DFT results

tetragonal intermetallic PdCuGa (I4mm) by PBEsol → density of states N(E) averaged over approximately EF ± 0.2 eV 0.344 states/eV per atom, avg. Fermi velocity vF 9.093 10⁵ m/s, c11 156.2 GPa, c12 163.9 GPa, c13 151.8 GPa, c33 204.4 GPa
monoclinic nickel zirconium germanide Ni2Zr3Ge4 (C2/m), (010) facet, film thickness 6.0 Å by HSE06 → density of states N(E) averaged over approximately EF ± 0.2 eV 0.418 states/eV per atom